Computed values

| crystal | system | theory | remark | forward barrier from the adsorbed state [eV] | energy of the transition state with respect to the infinitely separated reactants [eV] | activation energy of the reverse reaction starting from the adsorbed products [eV] | effective barrier (largest energy rise from an earlier to a later state along the pathway, including desorption) [eV] |
|---|---|---|---|---|---|---|---|
| (101) surface of α-cristobalite SiO2 with a single-silanol density of 4.9 nm⁻² | etch step (*NH)SiF2(CH3) + HF(g) → *NH2 + SiF3(CH3)(g) (HF breaking the last Si-N back bond), 1.63 nm² slab model | RPBE//r2SCAN+rVV10 | r2SCAN+rVV10 missed its lab check on barriers | 0.61 | 0.39 | 1.19 | 0.61 |